{"formula": "Y2Pd3CuGa4", "sg": "P-4m2", "case": "neutral Y vacancy, 30-atom cell, from the pure elements", "xc": "hybrid DFT (HSE06)", "remark": "doubtful: it includes the strain energy of another functional's geometry", "ΔEf [eV]": 3.91}
{"formula": "BMgPdRh₂", "sg": "P4/mmm, tetragonal", "case": "neutral Rh antisite on the Mg site, 30-atom simulation cell, with respect to the elemental phases", "xc": "hybrid DFT (HSE06)", "remark": "doubtful: it includes the strain energy of another functional's geometry", "ΔEf [eV]": 2.65}
{"formula": "HfZr2TiO8", "sg": "C2/m", "case": "neutral Hf-on-Zr antisite, 36-atom cell, from the pure elements", "xc": "r2SCAN+rVV10", "ΔEf [eV]": -0.25}
{"formula": "Ge₃Ir₆SiY", "sg": "P6̄m2, hexagonal", "case": "neutral Ir self-interstitial, 33-atom simulation cell, with respect to the elemental phases", "xc": "DFT (r2SCAN)", "ΔEf [eV]": 4.13}